* Al1 C1 Ga1 Y2 (space group P4/mmm, tetragonal): r²SCAN reflectance (450 nm) 54 %, reflectance (550 nm) 56 %, reflectance (633 nm) 61 %, reflectance (650 nm) 61 %